Computed values

At the BEEF-vdW + harmonic transition-state theory on rescaled rev-vdW-DF2 geometries and vibrations level, inward diffusion of H at the Si/Ti-terminated TiSi(210) surface (axes b < c < a, 1.0 H atoms/nm², from its most stable site on the surface to that up to 2.15 Å deep, no tunneling) (remark: not checked against measurements) shows a log₁₀(k/s⁻¹) at 200 °C of 7.1, a log₁₀(k/s⁻¹) at 300 °C of 8.2 and a log₁₀(k/s⁻¹) at 400 °C of 8.9.